1. ordered ScIn0.5Al0.5O3 in #146: DFT-PBE theoretical smallest direct gap 3.835 eV